Formula, Space group, System, Method, Result
TiNb2MoN4, Pmm2, -, GGA-PBEsol, phonon-limited resistivity at 300 K 24.0 μΩ cm
Sn2CGe, P63mc, -3.6% biaxial strain in the (10-10) plane, r²SCAN, "density of states within about 0.2 eV of the Fermi level 0.147 states/eV per atom; energy relative to the unstrained cell 30.36 meV/atom; mean in-plane stress, positive in tension -6.381 GPa"
CsF6LiSn, P312, -, MVS, calculated band gap 6.95 eV
RhSn2, I4/mcm, -, HSE06, lowest optical phonon at the zone centre (negative if imaginary) 95.86 cm⁻¹